Simulation summary

GGA-PBE predicts that chalcopyrite AgAlSe2 in I-42d has a unit-cell edge length a of 6.028 Å and a unit-cell parameter c of 11.122 Å. When it is measured, a = 5.95, c = 10.75 Å (chalcopyrite).
r²SCANh gives Tl3CuNb2Se12 in P2_1/c, No. 14 a calculated direct band gap of 1.77 eV.